Compound	System	Theory	Remark	E(0/-2) − E_V, with E_V of amorphous InGaZnO4 [eV]
O interstitial near the amorphous SiO2/amorphous InGaZnO4 interface	4.7 Å inside amorphous InGaZnO4 from interface 1, coordinated by 1 In, 1 O and 1 Zn in the +2 charge state and by 1 Ga, 1 In and 1 Zn in the -2 state	HISS	one site in one model; not converged with the cell's size; the same calculation in HSE06 missed its lab check	2.51